1. borosilicate glass with 4 B per 15 Si and one extra K atom, charge state +1, averaged over the lowest-energy site in each cell: r²SCAN (remark: the glass is a bond-switching model) atoms-in-molecules (AIM) charge on K 0.92 e, net spin magnetization 0 μB